Calculated properties

Compound	Symmetry	System	Method	Computed bandgap energy [eV]	lab value
intermetallic Pt₂CdCu	P4mm, tetragonal	-	HSE06	0.00	-
K₃Br₂ClF₆	C2/m, monoclinic	-	HISS	5.57	-
beryllium cadmium zinc selenide BeCd₂Zn₂Se₅	Imm2, orthorhombic	-	HSE06	2.12	-
SiGe	P4₃22, tetragonal	uniaxial strain ∥ [001]: +2.4%, transverse dimensions constant	HSEsol	0.91	Si0.5Ge0.5 (alloy, amorphous): optical gap 1.45 eV (film, hydrogenated a-Si,Ge:H, about 50 at.% Ge, glow discharge, Tauc plot)